With r2SCAN, we obtain for Re27N8 (space group P-6m2) (no spin) a formation energy per atom of -0.1 eV per atom.

With PBEsol, we obtain for Ca₈GaGe₃ (space group Pm3̄m) (remark: the magnetic order is undecided) a maximum local magnetic moment of 0.22 Bohr magnetons, a μ_0M of 0.03 T and a spin polarization ratio at the Fermi energy (absolute value) of 84 %.

Calculations on Bi₂O₄Pb₂Te (space group I4/mmm) with r2SCAN+rVV10 yield a density ρ of 9.50 g cm⁻³, an energy relative to competing phases of 9 meV per atom and an atomization energy per atom of 3.93 eV per atom.

Calculations on Sr3HgSnS4F4 (space group C2221) with r2SCAN yield a formation energy per atom of -2.5 eV per atom.